Compound & Space group & Functional & Remark & Formation energy [eV/atom] \\
\hline
Zr4GaSiC2 & P-6m2 & RPA@r2SCAN & - & -0.84 \\
HfMo2O8 (hafnium molybdate) & P-3m1 & rVV10 & doubtful: it relaxed to a cell whose proportions differ from the given one's by over 8% & -2.54 \\